r²SCAN+rVV10 run on ilmenite cobalt metatitanate finished: magnetic moment = 0.00 μB/atom
r2SCAN run on rhombohedral Al3Fe8 (space group R-3m, rhombohedral), (10-14) surface finished: surface energy = 2.20 J/m2
a fit to the RPA's screening (on r²SCAN's bands) run on MgGeTeO6 (space group P-31c) finished: inverse range of the screening = 1.45 Å⁻¹
r2SCAN run on AgPtO2 (space group P2/m) finished: density = 10.24 g/cm³, energy above competing phases = 23 meV/atom, cohesive energy = 4.02 eV/atom